Relaxed structures from a DFT study of the reaction Si-O + HBr → Si-Br + H-O of one molecule with one Si-O bond in amorphous SiOCN with 11% H (modelled as Si40O40N18C10H14)

They can include metastable forms, forms that only their symmetry keeps from distorting, and reference structures, such as a clean host or a free molecule. Many lattices were held, and may come from another functional. Learned potentials proposed many of the starting structures, and made any amorphous part.

A cell of the film with the gas or its products, at a minimum along the reaction's path (1 Br, 10 C, 15 H, 18 N, 40 O and 40 Si atoms), relaxed in r2SCAN+rVV10:
124
Lattice="11.2097 -0.1051 0.1623 -0.1026 11.5566 -0.0833 0.1609 -0.0828 11.475" pbc="T T T"
O 3.948 5.966 0.05
H 6.204 1.767 0.159
Si 4.351 4.386 0.203
Si 5.079 7.087 0.226
C 6.11 0.688 0.367
O 11.166 1.117 0.523
O 10.231 9.035 0.485
Si 0.493 9.827 0.477
Si 8.138 7.221 0.626
N 1.802 8.72 0.643
Si 3.41 9.305 0.6
C 6.611 6.183 0.778
Si 7.885 0.315 0.963
Si 4.309 0.558 0.984
H 0.355 3.643 1.021
O 4.462 8.215 1.2
O 8.778 1.67 1.308
H 1.613 8.076 1.413
O 3.773 10.645 1.451
Si 10.366 1.66 1.795
N 0.059 3.2 1.887
N 4.777 4.273 1.96
O 0.475 10.427 2.019
O 8.786 7.213 2.076
O 4.079 1.684 2.162
O 7.777 10.939 2.222
Si 6.103 5.36 2.343
N 7.579 4.638 2.872
O 10.159 5.235 3.014
Si 4.425 2.978 3.123
Si 8.746 5.932 3.065
N 10.435 0.734 3.225
Si 11.149 4.04 3.429
O 6.91 8.888 3.529
Si 10.861 10.716 3.52
O 5.785 6.469 3.571
Si 7.908 10.164 3.634
O 5.863 2.845 3.915
O 1.102 5.055 3.913
N 9.55 9.617 3.914
O 8.311 2.05 3.957
Si 7.388 3.383 4.043
H 0.799 7.968 3.97
H 2.171 2.737 4.264
Si 6.767 7.529 4.397
Si 9.789 1.644 4.498
C 3.178 2.994 4.608
O 10.656 3.015 4.598
C 8.475 6.831 4.586
O 0.549 10.964 4.764
H 4.63 5.504 4.893
C 0.267 7.684 4.889
Si 9.695 8.202 4.961
O 7.408 11.025 4.95
H 3.535 2.061 5.087
Si 0.651 5.879 5.292
Br 3.347 8.01 5.366
N 7.876 4.046 5.536
H 0.707 8.319 5.671
O 4.54 5.101 5.771
Si 8.71 5.538 5.815
N 9.765 0.662 5.896
O 6.211 7.976 5.853
Si 3.158 4.272 6.065
N 10.385 5.24 6.228
O 1.895 5.348 6.219
Si 8.177 0.214 6.33
Si 11.264 -0.073 6.415
O 9.175 8.641 6.461
O 7.356 1.588 6.685
O 0.776 1.331 6.899
Si 4.981 7.768 6.876
Si 7.695 3.166 6.993
O 7.907 6.108 7.076
O 0.019 10.456 7.349
O 8.248 10.813 7.546
O 3.254 3.646 7.593
H 1.816 7.837 7.726
Si 10.439 4.489 7.77
O 5.349 6.482 7.797
H 3.64 0.002 7.948
N 9.12 3.404 7.948
O 4.57 8.933 7.907
Si 8.639 9.25 7.858
O 0.501 3.683 8.03
N 6.464 3.923 7.953
Si 6.722 5.632 8.064
Si 0.535 2.085 8.338
O 7.197 8.741 8.476
N 3.06 11.028 8.582
C 1.792 8.414 8.658
Si 0.326 9.574 8.752
O 10.475 5.727 8.85
Si 3.369 9.398 8.9
O 4.701 2.106 9.082
Si 3.241 2.897 9.057
N 1.948 1.773 9.206
C 9.811 8.691 9.218
Si 6.077 2.924 9.3
N 10.334 1.557 9.501
O 7.426 1.97 9.454
Si 8.939 2.64 9.509
H 1.658 7.689 9.475
C 7.616 6.208 9.551
Si 9.442 6.735 9.57
Si 6.97 7.893 9.834
Si 2.388 0.284 9.954
C 0.719 10.754 10.246
O 5.44 7.723 10.262
O 3.753 9.527 10.492
Si 10.619 0.335 10.713
N 5.919 3.935 10.681
H 6.246 0.157 10.834
C 3.039 3.648 10.79
N 8.723 3.808 10.791
H 2.342 4.496 10.78
Si 7.336 4.916 10.874
Si 9.246 9.414 10.869
H 9.574 4.266 11.117
N 9.015 11.105 11.086
O 3.362 0.697 11.238
O 9.564 6.499 11.211
N 7.815 8.549 11.24
H 2.532 2.82 11.286

A cell of the film after the reaction (1 Br, 10 C, 15 H, 18 N, 40 O and 40 Si atoms), relaxed in r2SCAN+rVV10:
124
Lattice="11.2097 -0.1051 0.1623 -0.1026 11.5566 -0.0833 0.1609 -0.0828 11.475" pbc="T T T"
O 3.945 5.97 0.031
H 6.208 1.775 0.146
Si 4.351 4.392 0.2
Si 5.077 7.089 0.209
C 6.119 0.697 0.36
O 11.171 1.124 0.522
O 10.223 9.047 0.502
Si 0.49 9.83 0.483
Si 8.134 7.231 0.628
N 1.801 8.725 0.639
Si 3.408 9.312 0.583
C 6.609 6.189 0.77
Si 7.891 0.331 0.963
Si 4.321 0.564 0.981
H 0.37 3.647 1.013
O 4.461 8.222 1.176
O 8.785 1.686 1.304
H 1.624 8.081 1.412
O 3.783 10.646 1.437
Si 10.372 1.671 1.792
N 0.066 3.21 1.879
N 4.776 4.285 1.953
O 0.487 10.438 2.023
O 8.78 7.222 2.078
O 4.092 1.694 2.15
O 7.792 10.962 2.224
Si 6.09 5.387 2.351
N 7.567 4.654 2.873
O 10.146 5.233 3.014
Si 4.423 2.992 3.119
Si 8.738 5.941 3.066
N 10.44 0.745 3.224
Si 11.152 4.051 3.42
O 5.816 6.531 3.524
O 6.931 8.916 3.524
Si 10.874 10.731 3.522
Si 7.926 10.185 3.635
O 5.861 2.846 3.914
O 1.106 5.072 3.89
N 9.566 9.633 3.919
O 8.318 2.072 3.958
Si 7.381 3.398 4.038
H 0.814 7.974 3.965
H 2.143 2.705 4.187
Si 6.777 7.551 4.381
Si 9.795 1.66 4.496
C 3.137 2.964 4.567
O 10.67 3.025 4.593
C 8.488 6.847 4.587
O 0.56 10.985 4.769
C 0.286 7.692 4.888
O 7.422 11.047 4.949
H 3.489 2.018 5.028
Si 9.711 8.213 4.962
Si 0.675 5.881 5.281
Br 3.381 7.895 5.322
N 7.882 4.066 5.533
H 0.733 8.328 5.664
O 4.593 4.878 5.835
Si 8.737 5.552 5.807
O 6.241 8.013 5.844
N 9.774 0.683 5.9
Si 3.13 4.191 6.057
N 10.41 5.243 6.225
O 1.925 5.326 6.191
Si 8.188 0.228 6.332
Si 11.27 -0.055 6.418
H 5.22 4.532 6.499
O 9.199 8.656 6.465
O 7.368 1.605 6.685
Si 4.998 7.763 6.837
O 0.788 1.346 6.905
Si 7.718 3.179 6.987
O 7.967 6.122 7.091
O 0.032 10.477 7.358
O 8.257 10.825 7.546
O 3.167 3.55 7.589
O 5.39 6.472 7.746
H 1.806 7.862 7.685
H 3.323 -0.039 7.799
Si 10.451 4.508 7.776
N 6.45 3.953 7.912
O 4.558 8.91 7.876
Si 8.646 9.26 7.857
N 9.12 3.434 7.958
O 0.495 3.689 8.056
Si 6.776 5.666 8.073
Si 0.532 2.089 8.35
O 7.203 8.75 8.472
C 1.789 8.418 8.63
N 3.099 11.038 8.597
Si 0.328 9.579 8.757
O 10.487 5.748 8.852
Si 3.37 9.397 8.873
O 4.705 2.119 9.074
Si 3.222 2.864 9.073
N 1.927 1.747 9.234
C 9.813 8.704 9.224
Si 6.068 2.948 9.283
O 7.421 2.005 9.432
H 1.664 7.675 9.432
N 10.325 1.561 9.502
Si 8.941 2.656 9.513
C 7.633 6.225 9.562
Si 9.457 6.753 9.579
Si 6.975 7.91 9.835
Si 2.391 0.265 9.968
O 5.44 7.726 10.242
C 0.715 10.749 10.256
O 3.736 9.536 10.47
Si 10.62 0.34 10.716
N 5.917 3.955 10.662
H 6.257 0.16 10.829
C 3.037 3.638 10.797
N 8.722 3.818 10.798
H 2.339 4.485 10.781
Si 7.336 4.927 10.88
Si 9.246 9.426 10.876
H 9.572 4.265 11.143
N 9.015 11.117 11.086
O 3.369 0.695 11.238
O 9.571 6.516 11.219
N 7.813 8.562 11.242
H 2.535 2.815 11.308

A cell of the film with the gas or its products, at a minimum along the reaction's path (1 Br, 10 C, 15 H, 18 N, 40 O and 40 Si atoms), relaxed in r2SCAN+rVV10:
124
Lattice="11.2097 -0.1051 0.1623 -0.1026 11.5566 -0.0833 0.1609 -0.0828 11.475" pbc="T T T"
H 6.235 1.77 0.184
Si 4.4 4.31 0.161
Si 5.121 7.019 0.194
C 6.129 0.689 0.374
O 11.187 1.115 0.517
O 10.247 9.013 0.464
Si 3.424 9.224 0.497
Si 0.516 9.787 0.454
Si 8.197 7.164 0.612
N 1.81 8.671 0.631
C 6.665 6.12 0.749
Si 7.898 0.288 0.96
Si 4.318 0.534 0.961
H 0.306 3.676 1.05
O 4.467 8.15 1.143
O 8.787 1.636 1.32
O 3.807 10.58 1.324
H 1.648 8.101 1.463
Si 10.376 1.639 1.792
N 0.021 3.206 1.907
N 4.823 4.208 1.905
O 0.483 10.371 2.004
O 8.828 7.16 2.074
O 4.04 1.658 2.166
O 7.758 10.899 2.216
Si 6.126 5.308 2.3
N 7.598 4.594 2.855
Si 4.466 2.977 3.112
Si 8.728 5.906 3.089
N 10.468 0.695 3.21
O 10.142 5.207 3.181
Si 11.16 4 3.485
O 5.775 6.431 3.461
Si 10.857 10.664 3.493
O 6.854 8.869 3.585
Si 7.886 10.118 3.625
O 5.922 2.746 3.847
H 0.747 7.915 3.897
N 9.526 9.585 3.894
O 8.367 2.02 3.958
Si 7.42 3.333 4.015
O 1.123 5.021 3.951
Si 6.66 7.464 4.381
Si 9.832 1.588 4.5
H 2.347 2.97 4.532
O 10.724 2.938 4.645
C 8.407 6.823 4.595
C 3.386 3.263 4.74
O 0.546 10.887 4.741
C 0.256 7.677 4.851
Br 3.788 10.805 4.889
O 7.38 10.986 4.949
Si 9.661 8.178 4.952
H 5.217 10.76 5.017
H 3.781 2.397 5.304
Si 0.585 5.883 5.28
N 7.866 4.012 5.518
H 0.747 8.324 5.594
Si 8.684 5.512 5.799
O 5.864 7.773 5.755
N 9.771 0.581 5.877
O 4.091 5.934 6.019
Si 3.168 4.591 6.189
N 10.346 5.214 6.205
Si 8.184 0.16 6.325
O 1.725 5.394 6.329
Si 11.268 -0.144 6.391
O 9.146 8.626 6.449
O 7.381 1.541 6.66
O 0.79 1.266 6.844
Si 4.825 7.145 6.829
Si 7.754 3.105 6.966
O 7.927 6.084 7.083
O 0.028 10.401 7.332
O 4.101 8.386 7.581
O 8.23 10.774 7.551
H 3.239 11.267 7.593
O 3.319 3.809 7.652
Si 10.488 4.448 7.74
H 1.559 7.609 7.819
N 9.178 3.346 7.919
N 6.549 3.842 7.947
Si 8.604 9.206 7.856
O 0.543 3.619 7.995
O 5.49 6.318 8.034
Si 6.869 5.519 8.15
Si 0.595 2.02 8.29
O 7.163 8.688 8.457
N 3.136 10.827 8.502
C 1.616 8.275 8.686
O 10.536 5.679 8.834
Si 3.254 9.145 8.767
Si 0.273 9.531 8.751
O 4.754 2.072 9.013
Si 3.301 2.872 9.017
N 2.054 1.676 9.08
C 9.779 8.663 9.211
Si 6.145 2.843 9.281
O 7.495 1.891 9.447
N 10.402 1.501 9.473
Si 9.002 2.577 9.483
C 7.736 6.147 9.589
Si 9.524 6.691 9.586
H 1.47 7.649 9.58
Si 2.479 0.175 9.85
Si 7.016 7.822 9.817
O 5.492 7.671 10.246
C 0.751 10.718 10.222
O 3.699 9.333 10.357
Si 10.665 0.301 10.71
N 5.986 3.862 10.657
H 6.256 0.173 10.834
C 3.082 3.56 10.767
N 8.795 3.74 10.773
H 2.384 4.407 10.773
Si 7.402 4.841 10.881
Si 9.246 9.388 10.866
O 3.431 0.624 11.144
H 9.647 4.22 11.064
N 9.041 11.084 11.087
O 9.67 6.477 11.228
N 7.841 8.492 11.241
H 2.585 2.722 11.257
O 4.165 5.805 11.467

A cell of the film after the reaction (1 Br, 10 C, 15 H, 18 N, 40 O and 40 Si atoms), relaxed in r2SCAN+rVV10:
124
Lattice="11.2097 -0.1051 0.1623 -0.1026 11.5566 -0.0833 0.1609 -0.0828 11.475" pbc="T T T"
O 3.976 5.957 0.017
Si 4.374 4.373 0.145
H 6.211 1.796 0.164
Si 5.106 7.077 0.197
C 6.114 0.715 0.364
O 10.252 9.018 0.436
Si 0.511 9.814 0.44
O 11.182 1.124 0.482
Si 8.172 7.196 0.576
N 1.823 8.714 0.623
Si 3.431 9.302 0.58
C 6.65 6.153 0.703
Si 7.895 0.32 0.944
Si 4.31 0.571 0.989
H 0.399 3.632 1.005
O 4.491 8.213 1.163
O 8.802 1.666 1.288
H 1.633 8.083 1.404
O 3.791 10.643 1.432
Si 10.394 1.656 1.766
N 0.106 3.184 1.87
N 4.819 4.233 1.882
O 8.807 7.199 2.03
O 0.473 10.409 1.982
O 4.058 1.681 2.183
O 7.77 10.934 2.196
Si 6.145 5.317 2.252
N 7.621 4.607 2.808
O 10.199 5.227 2.951
Si 8.778 5.909 3.011
Si 4.452 3.005 3.097
N 10.458 0.724 3.193
Si 11.177 4.035 3.406
O 5.819 6.471 3.38
Si 10.862 10.7 3.483
O 6.898 8.894 3.55
Si 7.9 10.163 3.612
O 8.331 2.03 3.929
O 5.894 2.836 3.869
O 1.113 5.057 3.912
N 9.541 9.615 3.878
Si 7.417 3.369 3.991
H 0.775 7.994 3.959
H 2.252 2.861 4.341
Si 6.76 7.46 4.283
Si 9.811 1.633 4.466
C 8.481 6.809 4.523
O 10.671 3.008 4.569
C 3.275 3.122 4.637
O 0.555 10.939 4.726
C 0.229 7.698 4.865
Si 9.665 8.196 4.918
O 7.409 11.029 4.925
H 3.633 2.204 5.144
Si 0.629 5.906 5.264
Br 3.255 8.236 5.353
N 7.884 4.039 5.486
O 6.075 7.631 5.727
H 0.659 8.32 5.66
O 4.379 5.475 5.793
Si 8.704 5.534 5.769
N 9.781 0.649 5.863
Si 3.172 4.416 6.073
N 10.373 5.236 6.184
O 1.845 5.411 6.24
Si 8.19 0.213 6.296
Si 11.276 -0.093 6.374
Si 4.78 6.945 6.406
O 9.108 8.637 6.411
O 7.37 1.583 6.644
O 0.802 1.302 6.859
Si 7.718 3.156 6.942
O 7.908 6.095 7.036
O 0.035 10.435 7.307
O 8.248 10.818 7.52
O 3.264 3.715 7.577
Si 10.454 4.477 7.719
H 1.817 7.808 7.712
H 3.356 -0.071 7.776
Si 8.627 9.252 7.822
N 9.14 3.387 7.9
N 6.49 3.902 7.902
O 5.348 6.413 7.856
O 4.536 8.819 7.87
O 0.513 3.662 7.974
H 5.471 9.062 8.016
Si 6.75 5.609 8.051
Si 0.553 2.068 8.294
O 7.164 8.777 8.464
C 1.794 8.402 8.631
N 3.137 11.026 8.586
Si 0.332 9.566 8.719
O 10.501 5.716 8.8
Si 3.372 9.379 8.877
O 4.709 2.108 9.026
Si 3.255 2.907 9.012
N 1.974 1.761 9.154
Si 6.094 2.905 9.244
C 9.808 8.688 9.173
O 7.441 1.949 9.414
N 10.351 1.536 9.455
Si 8.955 2.62 9.458
C 7.656 6.204 9.506
Si 9.473 6.725 9.525
H 1.662 7.693 9.463
Si 6.992 7.871 9.81
Si 2.418 0.283 9.931
O 5.463 7.727 10.238
C 0.732 10.75 10.214
O 3.751 9.537 10.469
N 5.939 3.928 10.614
Si 10.632 0.327 10.682
C 3.051 3.648 10.744
N 8.743 3.791 10.738
H 2.364 4.505 10.735
H 6.236 0.194 10.827
Si 7.359 4.9 10.813
Si 9.258 9.409 10.837
H 9.595 4.248 11.062
N 9.025 11.1 11.064
O 3.369 0.703 11.23
H 2.54 2.826 11.246
O 9.607 6.489 11.163
N 7.838 8.53 11.208

A cell of the film with the gas or its products, at a minimum along the reaction's path (1 Br, 10 C, 15 H, 18 N, 40 O and 40 Si atoms), relaxed in r2SCAN+rVV10:
124
Lattice="11.2097 -0.1051 0.1623 -0.1026 11.5566 -0.0833 0.1609 -0.0828 11.475" pbc="T T T"
H 6.263 1.823 0.148
Si 4.434 4.367 0.124
Si 5.157 7.076 0.156
C 6.158 0.742 0.337
O 0.009 1.273 0.316
O 10.28 9.071 0.426
Si 0.55 9.842 0.413
Si 3.457 9.28 0.458
Si 8.232 7.221 0.573
N 1.842 8.726 0.589
C 6.699 6.176 0.712
Si 7.929 0.341 0.921
Si 4.348 0.59 0.926
H 0.33 3.732 1.01
O 4.502 8.208 1.103
O 8.817 1.69 1.281
O 3.828 10.637 1.29
H 1.677 8.145 1.413
Si 10.406 1.695 1.751
N 0.053 3.261 1.868
N 4.856 4.263 1.867
O 8.865 7.215 2.035
O 0.519 10.426 1.967
O 4.068 1.714 2.13
O 7.796 10.948 2.172
Si 6.158 5.363 2.263
N 7.631 4.65 2.816
Si 8.761 5.961 3.05
Si 4.499 3.032 3.076
O 10.175 5.26 3.14
N 10.499 0.751 3.171
Si 11.193 4.055 3.446
O 5.806 6.485 3.423
Si 10.877 10.718 3.446
O 6.891 8.917 3.538
Si 7.908 10.176 3.588
O 5.954 2.804 3.811
O 8.402 2.079 3.916
O 1.155 5.078 3.912
H 0.796 7.988 3.878
N 9.557 9.64 3.856
Si 7.452 3.39 3.977
Si 6.692 7.519 4.342
Si 9.864 1.645 4.461
H 2.379 3.027 4.497
O 10.761 2.991 4.606
C 8.44 6.877 4.555
H 2.578 10.968 4.613
C 3.419 3.32 4.704
O 0.587 10.95 4.697
C 0.289 7.735 4.821
Si 9.691 8.233 4.912
Br 3.992 10.925 4.881
O 7.424 11.047 4.904
Si 0.618 5.938 5.242
H 3.816 2.455 5.268
N 7.899 4.067 5.48
H 0.765 8.37 5.584
O 5.902 7.822 5.719
N 9.805 0.636 5.838
Si 8.716 5.567 5.761
O 4.122 5.992 5.984
Si 0.085 0.02 6.195
Si 3.2 4.648 6.152
N 10.378 5.269 6.166
Si 8.212 0.213 6.28
O 1.757 5.449 6.291
O 9.18 8.679 6.41
O 7.418 1.597 6.622
O 0.83 1.318 6.806
Si 4.861 7.2 6.792
Si 7.787 3.16 6.928
O 7.961 6.139 7.045
O 0.065 10.45 7.287
O 4.136 8.441 7.543
O 8.267 10.83 7.509
O 3.353 3.866 7.615
H 3.312 11.332 7.563
Si 10.52 4.504 7.701
H 1.595 7.658 7.788
Si 8.636 9.262 7.816
N 9.211 3.402 7.881
N 6.583 3.896 7.91
O 0.577 3.674 7.951
O 5.523 6.371 7.998
Si 6.903 5.574 8.112
Si 0.63 2.076 8.252
O 7.196 8.743 8.418
N 3.164 10.882 8.461
C 1.651 8.33 8.651
Si 3.289 9.201 8.729
Si 0.307 9.585 8.712
O 10.571 5.735 8.795
N 2.088 1.735 9.044
O 4.787 2.128 8.977
Si 3.335 2.93 8.98
Si 6.179 2.898 9.244
C 9.813 8.719 9.171
N 10.436 1.557 9.433
O 7.529 1.947 9.411
Si 9.036 2.633 9.445
Si 9.558 6.747 9.546
H 1.505 7.709 9.548
C 7.77 6.202 9.551
Si 2.513 0.232 9.811
Si 7.05 7.877 9.777
O 5.526 7.726 10.207
C 0.784 10.774 10.182
O 3.735 9.39 10.319
N 6.02 3.917 10.62
Si 10.697 0.356 10.67
C 3.115 3.617 10.73
N 8.829 3.796 10.735
H 2.417 4.465 10.737
H 6.284 0.226 10.797
Si 7.436 4.897 10.844
Si 9.279 9.444 10.826
H 9.682 4.278 11.023
N 9.073 11.14 11.045
O 3.462 0.68 11.107
H 2.619 2.779 11.22
O 9.704 6.533 11.188
N 7.875 8.548 11.202
O 4.2 5.863 11.431

A cell of the film with the gas or its products, at a minimum along the reaction's path (1 Br, 10 C, 15 H, 18 N, 40 O and 40 Si atoms), relaxed in r2SCAN+rVV10:
124
Lattice="11.2097 -0.1051 0.1623 -0.1026 11.5566 -0.0833 0.1609 -0.0828 11.475" pbc="T T T"
Si 3.407 8.77 0.001
Si 5.167 6.877 0.132
Si 4.496 4.223 0.24
C 6.208 0.715 0.361
O 0.034 1.205 0.385
O 10.301 9.062 0.475
Si 0.54 9.895 0.48
Si 4.439 11.447 0.479
H 6.104 1.783 0.603
Si 8.229 7.223 0.637
C 6.734 6.134 0.768
N 1.937 8.998 0.784
Si 7.967 0.317 0.952
H 0.466 3.66 1.073
O 4.22 7.801 1.058
O 8.838 1.682 1.297
Si 10.421 1.689 1.796
H 2.055 8.918 1.792
N 0.088 3.239 1.917
N 4.835 4.399 2.002
O 0.433 10.481 2.032
O 8.822 7.248 2.113
O 7.806 10.945 2.213
Si 6.202 5.405 2.342
O 3.552 2.278 2.485
Br 4.075 10.945 2.665
H 3.16 1.501 2.908
N 7.665 4.672 2.905
O 10.258 5.324 3.074
Si 8.813 5.972 3.108
N 10.43 0.782 3.241
Si 4.357 3.383 3.376
Si 11.187 4.07 3.475
O 5.842 6.515 3.497
Si 10.833 10.759 3.536
H 0.453 7.617 3.603
O 6.902 8.922 3.604
Si 7.895 10.197 3.646
N 9.533 9.665 3.943
O 8.251 2.073 3.954
O 5.843 3.008 3.991
Si 7.398 3.446 4.081
O 1.153 5.003 4.055
Si 6.755 7.522 4.402
Si 9.737 1.691 4.484
O 10.594 3.06 4.604
C 8.491 6.868 4.627
C 0.273 7.684 4.689
H 2.371 3.082 4.811
O 0.519 11.001 4.788
O 7.38 11.083 4.936
C 3.377 3.461 5.027
Si 9.707 8.248 4.975
H 0.984 8.439 5.041
Si 0.633 5.946 5.333
H 3.897 2.61 5.507
N 7.912 4.079 5.579
O 5.989 7.793 5.791
N 9.722 0.73 5.891
Si 8.738 5.574 5.854
O 4.173 5.947 6.084
Si 8.148 0.239 6.328
N 10.399 5.279 6.259
Si 11.214 0.032 6.399
Si 3.171 4.706 6.418
O 1.756 5.563 6.452
O 9.21 8.667 6.487
O 7.351 1.617 6.703
O 0.814 1.409 6.825
Si 4.919 7.172 6.823
H 1.285 8.516 6.888
Si 7.788 3.165 7.02
O 7.974 6.139 7.137
O 4.09 8.416 7.399
O 8.175 10.812 7.525
O 11.026 10.567 7.569
Si 10.545 4.499 7.787
N 9.238 3.389 7.943
O 3.339 3.945 7.896
Si 8.594 9.26 7.862
N 6.599 3.896 8.037
C 1.379 8.456 7.971
O 0.607 3.681 8.072
O 5.548 6.407 8.086
Si 6.912 5.579 8.209
H 3.989 11.073 8.188
Si 0.675 2.071 8.321
H 1.188 7.427 8.288
O 7.167 8.728 8.482
Si 3.041 8.934 8.523
Si 0.173 9.63 8.662
N 3.217 10.641 8.692
O 10.571 5.729 8.884
N 2.138 1.64 9.099
O 4.835 2.074 9.074
Si 3.368 2.865 9.155
C 9.759 8.709 9.232
Si 6.234 2.85 9.354
N 10.486 1.556 9.503
O 7.599 1.906 9.452
Si 9.09 2.62 9.503
Si 9.547 6.738 9.623
C 7.765 6.188 9.652
Si 2.474 0.103 9.876
Si 7.061 7.888 9.864
O 3.109 8.227 9.988
C 0.751 10.716 10.182
O 5.547 7.74 10.312
Si 10.712 0.335 10.712
H 6.478 0.603 10.743
N 6.127 3.752 10.801
N 8.904 3.783 10.791
Si 7.488 4.834 10.936
Si 9.286 9.427 10.891
C 3.168 3.388 10.956
H 2.429 4.198 11.03
H 9.759 4.28 11.044
O 4.333 5.632 11.149
N 9.092 11.124 11.081
O 3.397 0.461 11.242
O 9.709 6.541 11.266
N 7.877 8.557 11.286
O 4.629 9.91 11.288
H 2.767 2.499 11.437

A cell of the film after the reaction (1 Br, 10 C, 15 H, 18 N, 40 O and 40 Si atoms), relaxed in r2SCAN+rVV10:
124
Lattice="11.2097 -0.1051 0.1623 -0.1026 11.5566 -0.0833 0.1609 -0.0828 11.475" pbc="T T T"
Si 5.17 6.888 0.124
Si 4.5 4.232 0.23
C 6.21 0.736 0.369
O 0.04 1.219 0.373
O 10.305 9.074 0.464
Si 0.545 9.907 0.467
Si 4.445 11.455 0.465
Si 8.232 7.233 0.627
H 6.096 1.79 0.667
C 6.738 6.145 0.757
N 1.942 9.009 0.766
Si 7.973 0.33 0.944
O 4.225 7.818 1.045
H 0.473 3.674 1.064
O 8.845 1.695 1.288
Si 10.428 1.7 1.785
H 2.061 8.923 1.774
N 0.096 3.25 1.909
N 4.842 4.408 1.993
O 0.44 10.493 2.02
O 8.828 7.258 2.102
O 7.813 10.959 2.205
Si 6.207 5.415 2.332
O 3.572 2.279 2.467
Br 4.079 10.946 2.647
H 3.175 1.503 2.887
N 7.669 4.684 2.895
O 10.262 5.332 3.065
Si 8.818 5.983 3.097
N 10.438 0.794 3.231
Si 4.366 3.388 3.365
Si 11.194 4.081 3.467
O 5.847 6.528 3.484
Si 10.841 10.77 3.524
H 0.46 7.632 3.594
O 6.908 8.935 3.592
Si 7.902 10.209 3.637
O 8.262 2.087 3.944
N 9.539 9.677 3.933
O 5.852 3.016 3.983
O 1.159 5.019 4.043
Si 7.405 3.458 4.071
Si 6.76 7.534 4.39
Si 9.747 1.703 4.475
O 10.606 3.071 4.598
C 8.496 6.881 4.615
C 0.278 7.697 4.681
H 2.374 3.092 4.793
O 0.527 11.012 4.776
O 7.387 11.095 4.926
C 3.381 3.467 5.01
Si 9.712 8.26 4.965
H 0.989 8.453 5.034
Si 0.639 5.959 5.323
H 3.895 2.613 5.491
N 7.918 4.091 5.568
Si 8.743 5.587 5.843
O 5.991 7.805 5.777
N 9.729 0.741 5.881
O 4.177 5.954 6.067
N 10.404 5.292 6.248
Si 8.154 0.251 6.318
Si 11.221 0.042 6.388
Si 3.175 4.713 6.403
O 1.761 5.57 6.441
O 9.211 8.68 6.476
O 7.357 1.63 6.691
O 0.821 1.418 6.815
Si 4.921 7.182 6.806
H 1.278 8.523 6.879
Si 7.793 3.178 7.009
O 7.978 6.152 7.125
O 4.088 8.426 7.378
O 8.18 10.825 7.516
O 11.033 10.575 7.557
Si 10.549 4.51 7.776
N 9.242 3.401 7.932
O 3.344 3.951 7.88
Si 8.597 9.273 7.852
N 6.603 3.909 8.024
C 1.38 8.464 7.962
O 0.61 3.692 8.061
O 5.55 6.418 8.07
Si 6.915 5.592 8.196
H 3.98 11.093 8.162
Si 0.678 2.081 8.31
H 1.194 7.436 8.282
O 7.17 8.74 8.473
Si 3.043 8.947 8.504
Si 0.177 9.64 8.653
N 3.216 10.654 8.674
O 10.574 5.74 8.874
N 2.143 1.651 9.087
O 4.839 2.085 9.06
Si 3.372 2.875 9.143
C 9.762 8.721 9.221
Si 6.236 2.863 9.341
O 7.601 1.918 9.439
N 10.489 1.567 9.491
Si 9.093 2.631 9.492
C 7.768 6.199 9.64
Si 9.55 6.749 9.611
Si 2.478 0.114 9.864
Si 7.063 7.899 9.854
O 3.117 8.243 9.97
C 0.754 10.727 10.171
O 5.55 7.746 10.301
Si 10.715 0.347 10.702
H 6.485 0.681 10.752
N 6.129 3.765 10.787
N 8.906 3.793 10.779
C 3.173 3.398 10.943
Si 7.49 4.845 10.925
Si 9.288 9.439 10.881
H 2.435 4.209 11.015
H 9.76 4.289 11.035
O 4.334 5.642 11.147
N 9.094 11.137 11.072
O 3.403 0.469 11.229
O 9.711 6.551 11.253
N 7.88 8.567 11.276
O 4.639 9.921 11.267
H 2.768 2.51 11.423
Si 3.575 8.701 11.458
